Crystal & Space group & Theory & Result \\
\hline
WMoO₆ & P4/mmm & PET-OMat-S (machine-learned potential) & C44 76.15 GPa \\
CoCu & P-6m2 & SevenNet-0 (machine-learned potential) & C44 37.56 GPa; Poisson's ratio (Hill) 0.349; speed of sound (longitudinal, polycrystalline) 4.828 km s⁻¹; polycrystalline shear wave velocity 2.326 km s⁻¹; Debye temperature from elastic constants 345.5 K \\
B2 WMo & - & PBEsol & C44 128.8 GPa; Poisson's ratio (Hill) 0.297; speed of sound (longitudinal, polycrystalline) 5.748 km s⁻¹; polycrystalline shear wave velocity 3.090 km s⁻¹; Debye temperature from elastic constants 411.7 K \\
LaSi₂TaO₈ & I4̄ & MACE-MPA-0 (machine-learned potential) & C44 12.54 GPa; Poisson's ratio (Hill) 0.393 \\